Computed values

VNb2B6 (P6/mmm, hexagonal) by DFT (r2SCAN) → volume per atom 9 Å³/atom
ScAg2Ga (F-43m) by DFT (r2SCAN) → average QTAIM atomic volume of Sc 11.5 Å3, average QTAIM atomic volume of Ag 19.9 Å3, average QTAIM atomic volume of Ga 19.6 Å3
C15H6BrF4N (P-1, triclinic) by DFT (r2SCAN) → r2SCAN band gap before spin-orbit correction 2.27 eV
Fe5O2F8 (P21/c) by r2SCAN+U → E_hull 47 meV atom⁻¹, crystallographic density Dx 4.37 g cm⁻³
Ni7Hf3As4 (C2/m, monoclinic) by DFT (r2SCAN) → reflectivity at 450 nm 46 %, reflectivity at 550 nm 48 %, reflectivity at 633 nm 51 %, reflectivity at 650 nm 52 %
Ru2MgBa3O9 (P63/mmc, hexagonal) by DFT (r2SCAN) → average QTAIM atomic volume of Ba 21.8 Å3, average QTAIM atomic volume of Mg 4.6 Å3, average QTAIM atomic volume of Ru 9.7 Å3, average QTAIM atomic volume of O 12.8 Å3
Pr3Rb3P4S16 (P-1, triclinic) by r2SCAN+rVV10 → electron DOS effective mass 8.5 m_0, effective density of states for electrons at room temperature 6.2e+20 per cm³, ΔE to next CB 0.07 eV, effective mass (holes) 3.3 m_0, density-of-states mass md* for holes 3.9 m_0, VB effective density of states at room temperature 2e+20 per cm³
C17H17BrO3 (P-1, triclinic) by r2SCAN+rVV10 → ΔEf -0.2 eV per atom